First-principles data

HSE06-D3(BJ)//r2SCAN+rVV10 run on low-cristobalite SiO2(101) carrying 4.9 single (Q³) SiOH groups per 100 Å², reaction O-SiH3* + OH → O-SiH2* + H2O (hydrogen abstraction by a radical; following O-H* + SiH3(NiPr2) → O-SiH3* + HNiPr2; the grafted Si is bonded to one O of the surface), 1.63 nm² supercell (remark: not checked against measurements) finished: reaction energy with reactants and products at infinite separation = -1.24 eV, pre-desorption reaction energy E_rxn (vs. separated reactants) = -1.85 eV, ΔE_des (gaseous product) = 0.61 eV
RPBE//r2SCAN+rVV10 run on pristine GaAs(001) c(4×4)β, reaction SbH3(g) → SbH2* + H* (dissociative adsorption) at the two atoms of one dimer (bare As and bare As), for the centre dimer of a block in a cell of 1.28 nm² (remark: not checked against measurements; other bonds change too) finished: overall reaction energy, from the separated reactants to the product = 1.10 eV
PBE0-D3(BJ) on r2SCAN+rVV10 geometries run on hydrogenated amorphous silicon carbide (SiC:H) with 42% H (modelled as Si40C44H60), reaction Si-H + H2S → Si-SH + H2 of one molecule with one Si-H bond, at one 1.48 Å bond picked as typical, with the attacked Si bonded to 1 H, 1 C and 2 Si, and the leaving H to 1 Si (remark: the same calculation in r2SCAN+rVV10 missed its lab check on reaction energies; the glass is a bond-switching model) finished: reaction energy ΔE (from the isolated molecule and bare glass, byproduct released as gas, negative if favorable) = 0.25 eV
RPBE//rev-vdW-DF2 run on the reaction CH2C* → CHC* + H* on Si/Ti-terminated Ti5Si3(0001) (remark: not checked against measurements; the program warned about an electronic state; an adsorbed atom has sunk below the surface) finished: reaction energy E_rxn, non-interacting separate adsorbates = -1.95 eV
r2SCAN on r2SCAN+rVV10 geometries run on non-crystalline AlN, reaction Al-N + H2S → Al-SH + H-N of one molecule with one Al-N bond, 3-bond average, typical sites (remark: the same calculation in r2SCAN+rVV10 missed its lab check on reaction energies; a learned potential made the glass; the search is unsure in glasses with a metal; many such bonds gave no path; at some sites the attacked bond doesn't fully break) finished: product-state energy with the free molecule plus empty glass as the zero of energy (negative = more stable) = 4.26 eV
r2SCAN+rVV10//rev-vdW-DF2 run on elementary step *CH3CH2CH2C → *CH3CH2CHC + *H on the Ni/Si-terminated (010) facet of NiSi in the cell setting with b < a < c (remark: not checked against measurements) finished: reaction energy E_rxn, non-interacting separate adsorbates = -0.34 eV
RPBE//rev-vdW-DF2 run on loss of one H atom from adsorbed RuHCl(CO)3 to the Al/Ru-terminated RuAl(110) surface, leaving RuCl(CO)3* and H* (remark: this method puts whole depositions too far uphill) finished: reaction energy E_rxn, non-interacting separate adsorbates = -0.56 eV
rev-vdW-DF2 run on loss of one H atom from adsorbed CH3C(CH2)NH2 to the Co/Si-terminated CoSi2(110) surface, leaving CH3C(CH)NH2* and H* (remark: not checked against measurements) finished: reaction energy E_rxn, non-interacting separate adsorbates = 0.14 eV
optB88-vdW//rev-vdW-DF2 run on reaction Al(EtCp)* → Al* + (EtCp)* on Al-terminated NiAl(100) (remark: this method puts whole depositions too far uphill; an adsorbate's ring lies on the surface, and has nearly left its metal) finished: reaction energy E_rxn, non-interacting separate adsorbates = -1.06 eV
RPBE//rev-vdW-DF2 run on cleavage of CH3C(CH)N* into CH2C(CH)N* and H* on the Al/Cu-terminated (101) surface of θ-phase CuAl2 (remark: not checked against measurements; the surface itself rearranges) finished: reaction energy E_rxn, non-interacting separate adsorbates = 0.55 eV
r2SCAN on r2SCAN+rVV10 geometries run on non-crystalline ZrSiO4, reaction Si-O + H2 → Si-H + H-O of one molecule with one Si-O bond, for a representative 1.67 Å bond between the Si under attack (bound to 4 O) and the leaving-group O (bound to 1 Si and 2 Zr, at 126° and 129° to the bond) (remark: the same calculation in r2SCAN+rVV10 missed its lab check on reaction energies; a learned potential made the glass; the search is unsure in glasses with a metal) finished: product-state energy with the free molecule plus empty glass as the zero of energy (negative = more stable) = 2.10 eV
optB88-vdW//rev-vdW-DF2 run on SiH3CH3* → SiH2CH3* + H* over Si-terminated NbSi2(10-12) in the presence of 3.9 N(CH3)2 per nm², surface cell area 1.53 nm² (remark: not checked against measurements; an adsorbed state may be short-lived; the surface itself rearranges) finished: reaction energy E_rxn, non-interacting separate adsorbates = -0.39 eV